Calculated properties

compound & symmetry & system & functional & remark & result \\
\hline
COOH adsorbed on the Rh(111) surface precovered with 3.0 × 10^14 PF3/cm² & - & surface cell area 1.01 nm² & rev-vdW-DF2 & - & net Bader charge of the adsorbate -0.23 e; change in work function due to adsorption 0.02 eV; highest-frequency harmonic mode of the adsorbate 3550 cm⁻¹ \\
alpha-SnO & - & vacancy–H defect pair (V_Sn–H_i), charge -1, C1 but nearly Cs symmetry, local vibrational mode: the 2nd highest of 3, a bend or wag of H across its bond to O & PBEsol at r²SCAN's lattice & - & ω_harm 762 cm⁻¹ \\
gaseous Ru(EtCp)(dmpd) & - & name: (2,4-dimethylpentadienyl)(ethylcyclopentadienyl)ruthenium (DER) & G0W0@ωB97X-D3(BJ)//ωB97X-D3(BJ) & not checked against measurements & ionisation energy of occupied level 25, counted from the highest, degenerate levels grouped 20.3 eV; ionisation energy of occupied level 26, counted from the highest, degenerate levels grouped 21.5 eV; ionisation energy of occupied level 27, counted from the highest, degenerate levels grouped 22.3 eV; ionisation energy of occupied level 28, counted from the highest, degenerate levels grouped 22.3 eV; ionisation energy of occupied level 29, counted from the highest, degenerate levels grouped 24.5 eV; ionisation energy of occupied level 30, counted from the highest, degenerate levels grouped 25.7 eV \\
the reaction Al(EtCp)(CH3)* → Al(CH3)* + (EtCp)* on Al/Ru-terminated RuAl(110) & - & - & r²SCAN+rVV10//rev-vdW-DF2 & the same calculation in rev-vdW-DF2 missed its lab check; an adsorbate's ring lies on the surface, and has nearly left its metal; the slab's lower magnetic state isn't used & energy barrier for the surface reaction from the adsorbed initial state 0.08 eV \\
RuTi & Pm-3m & Cl trapped at a vacancy of Ti, Cl next to 8 Ru and 5 Ti, including the vacancy's formation, Cl taken from HCl with release of H2, removed Ti referred to the pure element & RPBE on rescaled r²SCAN geometries & not checked against measurements & energy of solution ΔE_sol (ZPE not included) 5.62 eV; solution energy including r2SCAN zero-point energy 5.61 eV \\
TiSi2 & Cmcm & dissolved Os, rich limits set by the pure elements or spontaneous vacancies, ignoring other compounds & RPBE on r²SCAN geometries & the same calculation in r2SCAN missed its lab check; this route is in doubt & equilibrium activation energy for diffusion by the Ti vacancy mechanism, relative to its most stable site (Ti-rich limit) 8.86 eV; Si-rich equilibrium activation enthalpy of diffusion via V_Ti, with its most stable site as the zero of energy 5.41 eV \\
amorphous InGaZnO4 quenched at 3 K/ps & - & In atom (neighbours O at 2.06, 2.08, 2.14, 2.22 and 2.34 Å; nearest metal Ga at 3.03 Å; 4.93 Å from the defect) at an O vacancy holding one H (charge 0; as H on metal; the missing O was bonded to 2 In and 1 Zn; nearest metals In at 1.9 Å, In at 2.1 Å, Zn at 2.1 Å, Ga at 3.3 Å and Zn at 3.4 Å) & LAK on r²SCAN geometries & not checked against measurements; a learned potential made the glass; it may ionize in a larger cell; the isotropic part lacks core polarization; this form is never the stable one in HSE06 & isotropic part of the ¹¹⁵In hyperfine tensor 132 MHz; smallest-magnitude principal value of the ¹¹⁵In hyperfine tensor 131 MHz; ¹¹⁵In hyperfine interaction along the principal axis of second-strongest coupling 131 MHz; principal value of A(¹¹⁵In) with the largest magnitude 135 MHz \\
phosphosilicate glass with one P to eight Si (modelled as Si32P4O74) & - & reaction P=O + H2 → P(H)-OH of one molecule with one P=O bond, at one 1.46 Å bond picked for a low transition state, with the attacked P bonded to 4 O, and the double bond's O to 1 P & PBE0-D3(BJ) on r²SCAN+rVV10 geometries & the glass is a bond-switching model; the highest of 2 saddles & calculated E_LUMO − E_HOMO at Γ for the TS cell 7.11 eV \\
HCOOH on Si(100)-(2×1) with each dimer atom capped by a single F & - & coverage 0.85 per nm², reacted: 1 of its O on 1 Si, its C on 1 Si, inserted into a surface bond, and in the surface 1 Si-Si bond opened & r²SCAN+rVV10 & not checked against measurements; other products may be lower & reactive adsorption energy relative to the gas-phase molecule (negative = exothermic) -1.45 eV \\
amorphous In-Ga oxide (In:Ga = 3:1) & - & O atom (bonded to 3 In; 3.43 Å from the defect) at an O vacancy holding two H (charge 0; as two H on metals; the missing O was bonded to 3 In and 1 Ga; nearest metals In at 2.1 Å, Ga at 2.2 Å, In at 2.3 Å, In at 2.4 Å and In at 3.3 Å) & DFT (r2SCAN) & not checked against measurements; a learned potential made the glass; with the core hole its sign may differ & ΔEB(O 1s, initial state) with respect to the pristine-film O average -0.57 eV; initial-state O 1s core-level shift (CLS) from the same atom's binding energy in the pristine structure 0.06 eV \\
gaseous Si(OH)(OtBu)2 & - & name: bis(tert-butoxo)(hydroxo)silicon & G0W0@ωB97X-D3(BJ)//ωB97X-D3(BJ) & not checked against measurements & ionisation energy of occupied level 13, counted from the highest, degenerate levels grouped 13.9 eV; ionisation energy of occupied level 14, counted from the highest, degenerate levels grouped 14.1 eV; ionisation energy of occupied level 15, counted from the highest, degenerate levels grouped 14.5 eV; ionisation energy of occupied level 16, counted from the highest, degenerate levels grouped 15.5 eV; ionisation energy of occupied level 17, counted from the highest, degenerate levels grouped 16.3 eV; ionisation energy of occupied level 18, counted from the highest, degenerate levels grouped 16.5 eV \\
zinc blende ZnS & - & Al–Na defect pair (Al_Zn–Na_Zn), charge 0, Cs symmetry, local vibrational mode: the 3rd highest of 5 found about its light atoms & PBEsol at r²SCAN's lattice & the defect has a further local mode, which wasn't calculated & ω_harm (64-site cell, 1 k-point) 407 cm⁻¹ \\
gaseous Sc(NH2)(OiPr)2 & - & name: amidodiisopropoxoscandium & binary-encounter-Bethe (BEB) theory on G0W0 levels//ωB97X-D3(BJ) & not checked against measurements & total ionisation cross section σ_ion for 10 eV electrons 0.160 Å²; total ionisation cross section σ_ion for 12 eV electrons 1.22 Å²; total ionisation cross section σ_ion for 15 eV electrons 3.97 Å²; total ionisation cross section σ_ion for 20 eV electrons 10.2 Å²; total ionisation cross section σ_ion for 30 eV electrons 19.0 Å²; total ionisation cross section σ_ion for 50 eV electrons 26.4 Å² \\
adsorbed Zn(C2H5)F on Pt(111) & - & - & r²SCAN+rVV10//rev-vdW-DF2 & the same calculation in rev-vdW-DF2 missed its lab check & ΔE_ads (negative for stable adsorption) -1.59 eV; ΔEf [Zn(s), CH4(g), HF(g), H2(g) reference] 0.51 eV \\
Si-alloyed polar Pca2₁ Hf0.25Zr0.75O2 with Si on 3.12% of cation sites & - & zero pressure, one Zr24Hf7SiO64 SQS & DFT (r2SCAN) & not checked against measurements & Hill average of the bulk modulus, KH 191 GPa; isotropic aggregate shear modulus, (GV + GR)/2 96 GPa \\
AlTi & P4/mmm, No. 123 & L1₀ lattice, pulled along [110], remaining stresses relaxed & DFT (r2SCAN) & past the first instability in r2SCAN & transverse strain ε_[001] under an applied tensile strain of 16.2% -9.6 %; transverse strain ε_[001] under an applied tensile strain of 17.5% -11.0 % \\
isolated slab with 6 metal-atom layers built from bulk ferroelectric Pca21 ZrO2 in the (100) orientation & - & P ∥ c, bare 1×2 slab cell, 2 Ga-for-Zr substitution(s) and 1 O vacancy per 51 Å², dopants mid-film & r²SCAN+rVV10 & not checked against measurements; the doped film is only metastable; the k-mesh can miss a band edge & IP (surface with the higher vacuum level) 7.59 eV; IP (surface with the lower vacuum level) 6.92 eV; EA (higher-vacuum-level surface) 4.32 eV; E_vac − E_CBM on the side where the vacuum level is lower 3.65 eV; calculated E_gap (counting any surface states) 3.27 eV \\
La2O3(0001) (hexagonal, hydroxylated, 10.0 OH/nm²) & - & band of the bend of OH bonded to Hf and two La (the highest in wavenumber of 3 such; one mode per cell) at the reacting site before the step O-H* + O-HfCl3* → (O)2HfCl2* + HCl (earlier: HfCl4 binds at O-H and loses Cl as HCl), cell area 1.2 nm² & DFT-PBEsol & not checked against measurements; one of several forms of this termination; rough, from few k-points & integrated IR absorption intensity per cell, summed over both in-plane polarisations 250 km/mol \\
am-Al2O3 with a surface F concentration of 7.2 at./nm² & - & surface Al atom (bonded to F and 4 O, and to C of the adsorbate; 1.7 Å below the adsorbate-free surface's top heavy atom) beside intact adsorbed Pt(MeCp)Me3, θ = 0.90 nm⁻² & HSE06 ΔSCF on r²SCAN+rVV10 geometries & its lab check passed, but had no case like this; one small patch, and a learned potential made the glass; the surface is metastable, as it has a lower form & ΔEB(Al 2p3/2) relative to the substrate line 0.21 eV \\
amorphous In-Ga-Zn oxide (In:Ga:Zn = 2:1:3) & - & O atom (bonded to 1 In and 2 Zn; 2.77 Å from the defect) at an O vacancy (charge 0; the missing O was bonded to 3 In and 1 Zn; nearest metals In at 1.7 Å, Zn at 1.9 Å, In at 2.5 Å, In at 2.6 Å and In at 3.2 Å) & DFT (r2SCAN) & such values missed their lab check; a learned potential made the glass; includes a lasting rearrangement of the glass & ¹⁷O quadrupolar coupling constant C_Q 4.72 MHz; asymmetry parameter η of the electric field gradient tensor 0.85 \\
amorphous indium gallium zinc oxide with an atomic ratio of In:Ga:Zn = 2:3:1 & - & O atom (bonded to 2 Ga and 2 Zn; to 1 In, 2 Ga and 1 Zn without the defect; 1.84 Å from the defect) at an O vacancy with one H 3.9 Å away (charge -1; as H on metal; the missing O was bonded to 1 In, 2 Ga and 1 Zn; the metals nearest to the vacant site are Zn at 1.5 Å, Ga at 1.8 Å, Ga at 2.1 Å, Zn at 2.6 Å and In at 3.6 Å) & LAK on r²SCAN geometries & such values missed their lab check; a learned potential made the glass; metals trap two of the electrons, and in HSE06 such forms are almost never as stable as charge +1 & ¹⁷O quadrupolar coupling constant C_Q 2.58 MHz \\
La3Rh4Ge4 & Immm & r2SCAN structure, axes a < b < c & DFT (r2SCAN) & - & Fermi velocity averaged over the Fermi surface 3.81 ×10⁵ m/s \\
H loss from HCN* to give CN* and H* on the Si-terminated (210) facet of HfSi (axis convention b < c < a) & - & - & rev-vdW-DF2 & this method missed its lab check & energy barrier for the surface reaction from the adsorbed initial state 0.84 eV; TS energy vs. gas-phase reactant -0.94 eV \\
hafnon (HfSiO4) & - & N dopant on an O site (N_O), net spin moment: 0 μB for charge +1, 1 μB for charge 0 & HISS + one-dimensional multiphonon theory with HSE06 coupling & one charge is never the lowest (negative U); the same atoms are lower as another defect; the spin is unsure; a lower electronic state was found; the carrier changes its orbital on the way; one vibration describes it poorly; other routes probably dominate; such values missed their lab check badly, and real capture can be far faster & direct multiphonon-emission cross section for valence-band hole capture at 300 K, q = 0 7.2e-19 cm² \\